Calculated properties

formula & symmetry & case & theory & remark & substitution energy [eV] \\
\hline
tetragonal TiNb$_{2}$Si$_{2}$ & P4/mbm, No. 127 & point defect In$_{\mathrm{Si}}$, 1 of 12 replaced & optB88-vdW & doubtful: it includes the strain energy of another functional's geometry & 2.49 \\
α-tin(II) sulfide & Pnma, No. 62 & point defect Be$_{\mathrm{Sn}}$, 1 of 16 replaced & HSE06 hybrid DFT & - & -0.56 \\
NiAs-type aluminium phosphide & P6$_{3}$/mmc, No. 194 & point defect Sb$_{\mathrm{P}}$, 1 of 18 replaced & r2SCAN meta-GGA & - & 1.66 \\
monoclinic Ti$_{6}$C$_{5}$F & C2/m, No. 12 & point defect O$_{\mathrm{C}}$ (site 2 of 3), 1 of 20 replaced & DFT-LDA & doubtful: it includes the strain energy of another functional's geometry & -4.15 \\
cubic CaB$_{12}$Sn & Fm$\bar{3}$m, No. 225 & point defect Al$_{\mathrm{B}}$, 1 of 48 replaced & rev-vdW-DF2 & doubtful: it includes the strain energy of another functional's geometry & 3.16 \\
rhombohedral HfZr$_{3}$MoC$_{5}$ & R3m, No. 160 & point defect F$_{\mathrm{C}}$ (site 3 of 5), 1 of 15 replaced & BEEF-vdW & doubtful: it includes the strain energy of another functional's geometry & -3.31 \\
Co2TiO4 & Imma & Ta substituting for Ti, 1 in 4 & BLYP & not the ground state; doubtful: it includes the strain energy of another functional's geometry & 0.75 \\
trigonal Au$_{3}$Ag$_{7}$Ga & P3, No. 143 & point defect Cd$_{\mathrm{Ag}}$ (next to 7 Ag, 2 Au and 2 Ga), 1 of 21 replaced & MACE-MPA-0 (machine-learned potential) & - & -0.15 \\
trigonal Ta$_{2}$NbCN$_{2}$ & P3m1, No. 156 & point defect Zr$_{\mathrm{Nb}}$, 1 of 4 replaced & r2SCAN meta-GGA & - & 0.28 \\
orthorhombic calcium orthostannate (Ca$_{2}$SnO$_{4}$) & Pbam, No. 55 & point defect Zn$_{\mathrm{Ca}}$, 1 of 8 replaced & PET-OMat-S+D3(BJ) (machine-learned potential) & - & 4.21 \\
CoPtNiAl3 & P4/mmm & Ag substituting for Pt, 1 in 8 & DFT (PBEsol) & - & 1.68 \\
tetragonal CuAuO$_{2}$ & I4$_{1}$22, No. 98 & point defect Cd$_{\mathrm{Au}}$, 1 of 8 replaced & r2SCAN+SOC & doubtful: it includes the strain energy of another functional's geometry & -1.99 \\
cubic bismuth orthosilicate (Bi$_{4}$Si$_{3}$O$_{12}$) & I$\bar{4}$3d, No. 220 & point defect Hg$_{\mathrm{Bi}}$, 1 of 8 replaced & r2SCAN meta-GGA & - & 4.57 \\
monoclinic InAl$_{2}$BP$_{4}$ & Pm, No. 6 & point defect Si$_{\mathrm{P}}$ (site 4 of 4), 1 of 16 replaced & SevenNet-0 (machine-learned potential) & - & 0.80 \\
orthorhombic Sr$_{2}$CuNi$_{3}$Sb$_{4}$ & C222, No. 21 & point defect Pt$_{\mathrm{Ni}}$ (5-fold site), 1 of 9 replaced & DFT (PBEsol) & - & -0.48 \\
cubic Co$_{2}$FeSi & Fm$\bar{3}$m, No. 225 & point defect Ni$_{\mathrm{Si}}$, 1 of 8 replaced & r2SCAN meta-GGA & - & 1.52 \\
hexagonal ordered Ba$_{0.75}$Sr$_{0.25}$ & P$\bar{6}$m2, No. 187 & point defect Lu$_{\mathrm{Ba}}$ (next to 12 Ba), 1 of 27 replaced & PET-MAD-S 1.6 (machine-learned potential) & - & 1.19 \\
rhombohedral Cd$_{6}$S$_{4}$SeTe & R3, No. 146 & point defect Hg$_{\mathrm{Cd}}$ (next to 3 S and 1 Se), 1 of 12 replaced & r2SCAN meta-GGA & - & 1.17 \\
tetragonal CoNi$_{3}$Al$_{2}$ & P4mm, No. 99 & point defect Si$_{\mathrm{Al}}$ (next to 4 Co and 4 Ni), 1 of 8 replaced & MACE-MPA-0 (machine-learned potential) & - & -0.37 \\
tetragonal Pt$_{3}$Al & P4/mbm, No. 127 & substitutional vanadium impurity at the Pt site (site 1 of 3), 1 of 24 replaced & PET-OMat-S (machine-learned potential) & doubtful: the cell's symmetry or starting geometry may have kept it from a lower structure & -0.02 \\
monoclinic HfZrAs$_{2}$S$_{2}$ & C2, No. 5 & point defect P$_{\mathrm{As}}$, 1 of 10 replaced & BEEF-vdW & doubtful: it includes the strain energy of another functional's geometry & -0.24 \\
tetragonal MgAl$_{2}$Se$_{4}$ & I$\bar{4}$2m, No. 121 & point defect As$_{\mathrm{Se}}$, 1 of 20 replaced & r2SCAN meta-GGA & - & 2.02 \\
Au3SnP7 & P21/m & Al substituting for Sn, 1 in 4 & BLYP+D3 & doubtful: it includes the strain energy of another functional's geometry & -1.39 \\
tetragonal Ti$_{2}$Mo$_{2}$Rh & I4/mmm, No. 139 & point defect Hf$_{\mathrm{Mo}}$, 1 of 10 replaced & r2SCAN meta-GGA & - & 0.77 \\